Computed values

1. interstitial H near the β-Ga2O3(010)/a-SiO2 interface, 2.1 Å into the β-Ga2O3 from interface 2, bonded to 1 O at charge +1, bonded to 1 O at charge -1: HSE (remark: one site in one model; shallow levels aren't counted) stable charge across the gap of β-Ga2O3 1 e